First-principles data

According to rev-vdW-DF2, cyclo[CCH2CH2CCHCH2CHCH] adsorbed on Ir(100) has a closest C(ads)–Ir(surf) contact of 2.04 angstrom, a closest H(ads)–Ir(surf) contact of 1.87 angstrom, a largest C-C bond length inside the adsorbate of 1.55 angstrom and a C-H bond length of the adsorbed species of 1.19 angstrom.